Calculated properties

compound	symmetry	theory	result
CaCo2Si2	I4/mmm, tetragonal	DFT (r2SCAN)	resistivity at 300 K of a square wire 8 nm wide in r2SCAN 21.2 μΩ cm
Mg2HfIr2Ag	P4/mmm, tetragonal	DFT (PBEsol)	resistivity at 300 K of a square wire 8 nm wide, with spin-orbit coupling 12.1 μΩ cm